DFT (r2SCAN) run on Ca2AgWO6 (P1) finished: ΔE_f = -2.33 eV/atom
DFT (r2SCAN) run on SiO2 (Pna21) finished: ΔE_f = -3.02 eV/atom [measured: SiO2 (phase not stated): formation enthalpy = -910.7 kJ/mol (298 K)]
r²SCAN+rVV10 run on La4SbAs2S (Imma, No. 74) finished: ΔE_f = -1.90 eV/atom
DFT (r2SCAN) run on Sn3Au8 (C2/m, No. 12) finished: ΔE_f = -0.02 eV/atom
DFT (r2SCAN) run on Al8V (I4/mmm, No. 139) finished: ΔE_f = -0.06 eV/atom
DFT (r2SCAN) run on In4CuSr (Cmcm, No. 63) finished: ΔE_f = -0.34 eV/atom
r²SCAN+U run on CoCuAg2O4 (P2/m, No. 10) finished: ΔE_f = -0.71 eV/atom
DFT (r2SCAN) run on CaRh2PdGa4 (R-3m) finished: ΔE_f = -0.62 eV/atom
r²SCAN+U+rVV10 run on PdCoCs2O4 (C2/m, No. 12) finished: ΔE_f = -1.16 eV/atom
r²SCAN+U run on KMnAlO4 (P2/m) finished: ΔE_f = -2.48 eV/atom
DFT (r2SCAN) run on Zn3PtIrRhY3 (P-6, No. 174) finished: ΔE_f = -0.84 eV/atom
r²SCAN+rVV10 run on SnLaRbSe3 (P21/m, No. 11) finished: ΔE_f = -1.50 eV/atom